{"compound": "triclinic AgCuN₂C₂O₂", "space_group": "P-1", "method": "TM", "remark": "doubtful: it includes the strain energy of another functional's geometry", "alloy formation enthalpy from the Cmcm parent compounds AgNCO and CuNCO [meV/atom]": -5.268}